DFT results

K3TlBi2S6 (C2/m); r²SCAN+rVV10 shifted to the HSE06 gap; refractive index at 589 nm (perpendicular to the ab plane) 2.75; refractive index at 589 nm (along a) 3.21; refractive index at 589 nm (along b) 3.24
F3 Nb1 O1 (Aem2, #39); r²SCAN+rVV10 shifted to the HSE06 gap; refractive index at 589 nm (along a) 1.86; refractive index at 589 nm (along b) 1.83; refractive index at 589 nm (along c) 1.97